Calculated properties

According to r²SCAN+D3(BJ), Ga3AlP3Sb (space group Amm2) has a hole effective mass (harmonic mean over directions) of 0.230 m_0.
According to rSCAN, cubic AuBa₂P (space group Fm3̄m) has a hole effective mass (harmonic mean over directions) of 0.263 m_0.
According to r²SCAN+rVV10, tetragonal AlBa₂NbO₆ (space group P4/mmm) has a hole effective mass (harmonic mean over directions) of 1.436 m_0.
At the MGGAC level, CsZn4P2As (space group P4/mmm) shows a hole effective mass (harmonic mean over directions) of 0.411 m_0.
According to r²SCAN, orthorhombic AlAs₂In₃Sb₂ (space group Fmm2) (remark: doubtful: the gap is so narrow that the bands may be inverted) has a hole effective mass (harmonic mean over directions) of 0.070 m_0.
According to HLE17, rhombohedral Al₂In₂N₅Sc (space group R3m) has a hole effective mass (harmonic mean over directions) of 0.847 m_0.
At the r²SCAN+D3(BJ) level, rhombohedral BrFIIn (space group R3m) (remark: doubtful) shows a hole effective mass (harmonic mean over directions) of 0.663 m_0.
At the r²SCAN level, orthorhombic Al₂GaIn₃Sb₆ (space group Pmm2) shows a hole effective mass (harmonic mean over directions) of 0.093 m_0, an isotropic shear modulus μ (Hill approximation) of 27.15 GPa, an E_VRH of 68.76 GPa, a Poisson's ratio νH in the Hill approximation of 0.266 and an empirically predicted hardness HV of 4.100 GPa.